Simulation summary

HSE run on ordered Hf0.5Zr0.5O2 [Pc, no. 7], Mn_{Hf} defect, ordered alloy, ground-state structure in each charge state (remark: not checked against measurements) finished: relaxation volume (charge -2, Fermi level at the valence band top) = 4.6 Å³, relaxation volume (charge -2, Fermi level at the conduction band bottom) = 1.1 Å³
r2SCAN-D4//ωB97X-D3(BJ) run on gas-phase dissociative ionization e⁻ + SiEtCl → SiEt⁺ + Cl + 2 e⁻ (remark: not checked against measurements) finished: thermochemical threshold energy at 0 K = 11.37 eV
a mean-field microkinetic model on RPBE//rev-vdW-DF2 (worse than guessing on published processes) run on two-step thermal ALD of Rh on Rh(111) (first CpRh(CH2=CHCH=CH2), then H2O2), doses: 10 Pa for 2 s then 100 Pa for 10 s, with 5 s purges (remark: this model missed its lab check; depends on steps whose barriers are unknown; the precursor already loosens a ligand as it lands; the model has no sink for the precursor's carbon, so any that stays limits growth; no sign that the precursor is stable) finished: highest temperature of the ALD window (scanned from 50 to 400 °C) = 400 °C
r2SCAN+rVV10 run on SiHCl3 adsorbed on bare Cu(111), coverage 1.14 per nm², reacted: split into SiHCl2 (on Cu) and Cl (on Cu), 1 Si-Cl bond opened (remark: this method missed its lab check; other products may be lower) finished: reactive adsorption energy from the gas (negative if exothermic) = -1.31 eV
DD-PBE0 on HSE06 geometries run on InGaZnO4 (IGZO) [P2/m, no. 10], V_{Zn} defect, Ga and Zn ordered in rows, charge +1, spin 1/2, about C1 symmetry, nucleus: In with 6 O at 2.15 to 2.23 Å, 4.69 Å from the atom with the most spin (remark: the state is in doubt) finished: quadrupole coupling eQVzz/h of ¹¹⁵In = 193 MHz, net spin on the atom (in its Voronoi cell) = 0.000 electrons
r2SCAN-D4/SMD//B3LYP-D4 run on the aqueous cleavage of the Sn-O bond of Sn(OH)3-OSn(OH)3 (a cluster model of SnO2) by acid hydrolysis with H3O⁺, 3 further explicit waters, etchant at 1 mol/L, hydrolysis (remark: this method missed its lab check; the metal has fewer neighbors than in many solids, so may react far more easily than its film; the metal may hold too few waters; ωB97M-V's barriers on metals are below measured ones; forms with a further bridge, which can be much lower, were left out) finished: Gibbs energy barrier at 25 °C (largest rise from the reactants or any minimum reached first) = 46.9 kJ/mol, log10 of the Eyring rate per bond in s⁻¹ (25 °C, 1 mol/L of etchant) = 4.6
r2SCAN-D4//ωB97X-D3(BJ) run on the gas-phase reaction Hf(CH3O)3Cp + SiH(NH2)3 → HfH(CH3O)3 + Si(NH2)3(cyclo[CHCHCHCHCH]), second reactant: a molecular model of a hydride on nitride; surface modeled: silicon nitride (remark: not checked against measurements) finished: reaction enthalpy at 298 K = 141.9 kJ/mol
r2SCAN+rVV10 on rev-vdW-DF2 geometries run on one Sn atom on free-standing monolayer 1H-TaS2 with two S vacancies, one in each face and as close as they can be (remark: this method missed its lab check; noisy, as this method makes the sheet falsely magnetic) finished: binding energy (at its deepest site, against the free atom, positive if bound) = 3.86 eV, energy relative to the free atom (at the transition state for passing through) = -1.87 eV, energy relative to an adatom on the pristine sheet (at its deepest site) = -0.33 eV, energy relative to an adatom on the pristine sheet (at the transition state for passing through) = 1.67 eV
ωB97X-D3(BJ) run on gaseous InCl2I⁺, doublet, cation of: dichloroiodoindium finished: harmonic wavenumber (mode 1 of 6 in ascending order) = 34 cm-1, harmonic wavenumber (mode 2 of 6 in ascending order) = 82 cm-1, harmonic wavenumber (mode 3 of 6 in ascending order) = 89 cm-1, harmonic wavenumber (mode 4 of 6 in ascending order) = 152 cm-1, harmonic wavenumber (mode 5 of 6 in ascending order) = 388 cm-1, harmonic wavenumber (mode 6 of 6 in ascending order) = 478 cm-1
HSE06 at r2SCAN's lattice run on anatase TiO2 [I41/amd], interstitial H next to interstitial H, charge +2, C2h symmetry, local vibrational mode: the 3rd highest of 4, shared by the defect's H and H finished: harmonic wavenumber = 967 cm-1
ωB97M-V//ωB97X-D3(BJ) run on gas-phase dissociation CNMe → CH2NC + H, parent molecule: methyl isocyanide (remark: not checked against measurements) finished: bond dissociation energy at 0 K = 4.04 eV
scalar-relativistic r2SCAN run on isolated neutral Zr–Zr atom pair, lowest-lying state found, unrestricted orbitals (remark: the basis may hold a barely bound electron too tightly; spin-contaminated, so the true ground state's may differ) finished: net number of unpaired spins (0.35 Å apart) = 0.00
r2SCAN on r2SCAN+rVV10 geometries run on bare W(110) slab, O atom (in CH3O2S; bonded to S, and to W of the surface; one of 2 alike) of reacted MeSO3H (split into CH3O2S (on W) and OH (on W)), coverage = 0.88/nm2 (remark: other products may be lower) finished: Bader charge of O (ground state) = -1.28 e, Bader charge of O (with the core hole, counting its charge) = -0.80 e, adsorbate's gain of Bader electrons with the core hole (which overstates the charge transfer) = 0.65
r2SCAN on r2SCAN+rVV10 geometries run on α-cristobalite SiO2(101) with 4.9 Q³ silanols/nm², N atom (in C2H8NSi; bonded to 2 C and Si; accepting an H bond from O) of the adsorbed product of the step O-SiH(NMe2)2* → O-SiH2(NMe2)* + MeN=CH2 (earlier: SiH(NMe2)3 binds at O-H and loses NMe2 as HNMe2), coverage = 0.61/nm2 (remark: the product may have lower forms) finished: Bader charge of N (ground state) = -1.52 e, Bader charge of N (with the core hole, counting its charge) = -1.33 e, adsorbate's gain of Bader electrons with the core hole (which overstates the charge transfer) = 0.13
transition-state theory on optB88-vdW//r2SCAN+rVV10 run on Pt(111) (clean surface), reaction RuCp2 → C10H9Ru* + H* (by C-H scission; RuCp2 = bis(cyclopentadienyl)ruthenium), lateral cell area 1.07 nm², under 10 Pa of gas (remark: r2SCAN+rVV10 missed its lab check on sticking probabilities; a higher saddle may lie on the way; its electronic state is in doubt; with estimated vibrations) finished: log10 of the reverse rate constant in s⁻¹ (250 °C) = 8.4, log10 of the reaction probability per collision (250 °C) = 0.0
HSE run on Al2O3/GaN(0001) interface with a nearby oxygen vacancy, 1.1 Å inside the a-Al2O3 layer, measured from interface 2 with the N-face (000-1) of GaN, site bonded to 3 Al atoms (remark: one site in one model; one charge is only metastable; the glass itself may hold the carrier; the defect moves or rebonds away from this site; this method missed its lab check) finished: transition level above valence band of GaN (0/-1) = 3.77 eV, transition level below conduction band of GaN (0/-1) = -0.56 eV, transition level above valence band of amorphous Al2O3 (0/-1) = 5.10 eV, transition level below conduction band of amorphous Al2O3 (0/-1) = 0.34 eV
HSE run on zinc-blende Si0.5Ge0.5, V_{Ge}-V_{Si}, an ordered alloy, charge -2, spin 1, about Cs symmetry, nucleus: Si with 4 Ge at 2.40 to 2.44 Å, 4.33 Å from the atom with the most spin, mean of 4 alike (remark: the isotropic part lacks core polarization) finished: principal ²⁹Si hyperfine value (smallest in size) = -13.0 MHz, principal ²⁹Si hyperfine value (middle in size) = -13.8 MHz, principal ²⁹Si hyperfine value (largest in size) = -22.8 MHz
r2SCAN molecular dynamics run on MoS2 (molybdenum disulfide), Mo PKA, 2H polytype, bonded to 6 S, 150-atom cell at 0 K, at r2SCAN+rVV10's lattice, kicked about 3° off the line of one of its bonds, towards that neighbour, 3° from pointing at a bonded neighbour, 130° from the c axis, on a line that passes 0.1 Å from the S atom 2.4 Å ahead finished: greatest kinetic energy of any other atom (after a recoil of 6.91 eV) = 2.6 eV, greatest kinetic energy of any other atom (after a recoil of 9.95 eV) = 4.0 eV, greatest kinetic energy of any other atom (after a recoil of 11.9 eV) = 5.1 eV, greatest kinetic energy of any other atom (after a recoil of 14.3 eV) = 6.4 eV, greatest kinetic energy of any other atom (after a recoil of 15.7 eV) = 7.2 eV, greatest kinetic energy of any other atom (after a recoil of 17.2 eV) = 8.1 eV
HSE run on interstitial H in amorphous In-Ga-Zn-O with an In:Ga:Zn atomic ratio of 2:1:2, arithmetic mean of 3 sites, each with 2 In and 1 Ga adjacent to the hydroxyl group's O atom (remark: a learned potential made the glass; not checked against measurements) finished: lowest single-hop barrier (charge +1, the proton moves to another O) = 0.78 eV
r²SCAN run on monoclinic hafnium oxide, S_{O}-H_{i}, charge +3, at a 3-fold site of O, C1 symmetry, local vibrational mode: the highest of 2, mainly a stretch of O-H finished: share of the mode's kinetic energy (on the defect's H) = 0.94, share of the mode's kinetic energy (on an O 0.98 Å from the defect's H) = 0.06
transition-state theory on r2SCAN+rVV10 run on Ru(0001) (clean surface), reaction [C6H15O3Si]* + Ru(dmbd)(CO)3 → [C6H15O3Si]Ru(dmbd)(CO)2* + CO (Ru(dmbd)(CO)3 = tricarbonyl(2,3-dimethylbutadiene)ruthenium) at a full inhibitor layer of trimethoxy(propyl)silane (bound by Si(nPr)(OMe)3 → SiC6H15O3* + ½ H2; 1.9 per nm²), lateral cell area 1.57 nm², under 10 Pa of gas (remark: not checked against measurements; with estimated vibrations) finished: log10 of the net rate per site in s⁻¹, ignoring competing reactions (150 °C) = -17.8, log10 of the net rate per site in s⁻¹, ignoring competing reactions (250 °C) = -15.0, log10 of the net rate per site in s⁻¹, ignoring competing reactions (350 °C) = -13.0
PBEsol on HSE06 geometries run on wurtzite AlN [P63mc], Mg on Al's site, charge 0, spin 1/2, about C3v symmetry, nucleus: Al with 4 N at 1.84 to 1.91 Å, 3.78 Å from the atom with the most spin, mean of 6 alike finished: net spin on the atom (in its Voronoi cell) = 0.000 electrons
r²SCAN run on amorphous indium zinc oxide (5:1 In:Zn) with one O replaced by Cl, charge -1, as a chloride ion, with two electrons trapped near it, with Cl bonded to In at 2.48 Å, In at 2.54 Å, In at 2.69 Å, In at 2.72 Å, Zn at 2.85 Å (remark: a learned potential made the glass; in a larger cell the conduction band may take its electrons) finished: highest harmonic wavenumber of the defect's atoms, with the host held = 308 cm-1, Bader charge of that Cl = -0.66 e
detailed balance with unit sticking on optB88-vdW//rev-vdW-DF2 run on CH3C(O)NCH2(ads) on Ni(111) (remark: the same calculation in rev-vdW-DF2 missed its lab check on binding energies) finished: log10 of the desorption rate constant in s⁻¹ (200 °C) = -3.6, log10 of the desorption rate constant in s⁻¹ (300 °C) = 0.3, log10 of the desorption rate constant in s⁻¹ (400 °C) = 3.0
harmonic transition-state theory on rev-vdW-DF2 run on Al(CH3CH(CH2)CH3)2I → Al(CH3CH(CH2)CH3)2 + I (all species adsorbed, Al3Ta(110), Al termination) (remark: this method missed its lab check on barriers; a lower path, on which other bonds change too, may exist) finished: log10 of the forward rate constant in s⁻¹ (200 °C) = 6.9, log10 of the forward rate constant in s⁻¹ (300 °C) = 7.9, log10 of the forward rate constant in s⁻¹ (400 °C) = 8.7, log10 of the backward rate constant in s⁻¹ (300 °C, per site at unit coverages) = 7.4, log10 of the reaction probability per collision from the gas (300 °C) = 0.0
r²SCAN run on an O vacancy in a stack of monoclinic ZrO2(010) between TiN(001) electrodes, 2.0 Å from the electrode's outer plane at interface 1, at a site bonded to 1 Ti + 2 Zr, 9.2×10¹³ per cm² (remark: one site in one model; only its sign was checked against measurements) finished: shift of the electron barrier (positive if the effective work function rises) = -0.06 eV
GGA-PBEsol run on B at the coincidence interface of Ir(111) with bcc Ta(110), one solute atom per 0.77 nm², matched at 6:5 surface cells, rotated by 19.5°, Ta strained by 0.8% and -1.3% (remark: not checked against measurements; an idealized interface, with no sites tried inside the Ta) finished: segregation energy from an interstitial site in bulk Ir (negative if bound) (most stable site) = -0.75 eV
optB88-vdW//rev-vdW-DF2 run on overlayer of N atoms on HfSi(210) (Si termination, b < c < a), lateral cell area: 1.07 nm² (remark: not checked against measurements; the surface itself rearranges; lies above a mixture of thinner and denser layers in rev-vdW-DF2; may be far too high, as forms that rebuild the surface were set aside) finished: mean formation energy per adsorbate (15.0 per nm², against N2(g)) = -1.20 eV
r2SCAN+rVV10 run on wurtzite Al0.83Sc0.17N with Ga on 16.7% of the cation sites, stress-free, one quasi-random Al32Sc8Ga8N48 cell finished: mean Bader charge of Al = 2.50 e, mean Bader charge of Ga = 1.65 e, mean Bader charge of Sc = 1.89 e, mean Bader charge of N = -2.25 e
scalar-relativistic PBE0 run on neutral C atom interacting with a neutral Cr atom in vacuum, energy: CM frame, scattering: classical, potential: repulsive part, state: lowest found (remark: not checked against measurements) finished: momentum-transfer cross section (at 100 eV) = 1.83 Å², momentum-transfer cross section (at 300 eV) = 1.07 Å², momentum-transfer cross section (at 1000 eV) = 0.483 Å², momentum-transfer cross section (at 3000 eV) = 0.194 Å²
r²SCAN run on Σ3 [1-10] tilt ATGB in fcc Al with (55-4) and (-1-18) terminating planes finished: radius of the largest interstitial hole, to the nearest nucleus = 2.13 Å
r2SCAN + Boltzmann transport with a constant mean free path run on bcc rubidium, DFT-r2SCAN optimised crystal structure (remark: this method missed its lab check) finished: ordinary weak-field Hall coefficient at 295 K (negative if electron-like) = -5.92 ×10⁻¹⁰ m³/C